First-principles data

We ran optB88-vdW//rev-vdW-DF2 on the reaction Hf(MeCp)N* + H* → HfN* + MeCpH* on Hf/N-terminated HfN(100) (MeCpH: 1-methylcyclopentadiene) (remark: this method puts whole depositions too far uphill) and found that its ΔE_rxn (species adsorbed separately) is 1.18 eV.
We ran DD-r²SCAN on a nearest-neighbor N_{C}–Nᵢ pair in 4H-SiC (in its lowest form at each charge) (remark: not checked against measurements) and found that its relaxation volume in charge state +1 with the Fermi level at the valence band maximum is 8.1 Å^3, its relaxation volume in charge state +1 with the Fermi level at the conduction band minimum is 8.6 Å^3, its change in formation energy per unit tensile biaxial strain in the (001) plane for charge state +1 with the Fermi level at the valence band maximum is -290 meV/%, its rate of change of the formation energy with uniaxial-stress tensile strain along [100], q = +1, Fermi energy at the valence band edge, lowest value over orientations is -173 meV/% and its max. dE_f/dε over orientations (uniaxial stress ∥ [100], tensile ε > 0, q = +1, EF = E_VBM) is -2 meV/%.
We ran r²SCAN+rVV10 on vacancy-compensated Sc-doped Pca2₁ Hf₀.₇₅Zr₀.₂₅O₂, Sc on 12.5% of cation sites and vacancies on 3.12% of O sites (stress-free, one quasi-random Hf21Zr7Sc4O62 cell, uniform polarization reversal with oxygen crossing the cation planes, through Pbcm) and found that its cell volume per cation at the saddle point is 32.84 Å^3 and its computed bandgap energy (at the transition state) is 3.58 eV.
We ran LAK on r²SCAN geometries on an O atom (bonded to 3 In and 1 Zn; 3.81 Å from the defect) at two interstitial H from a split H2 (charge 0; as one H on metal and a hydroxyl; the metals nearest to either H are Zn at 1.6 Å, Zn at 1.7 Å, In at 2.6 Å, Zn at 2.6 Å and In at 2.6 Å) in amorphous oxide of In and Zn in the atomic ratio 2:1 (remark: such values missed their lab check; a learned potential made the glass) and found that its electric quadrupole coupling constant C_Q of the O-17 nucleus is -2.60 MHz.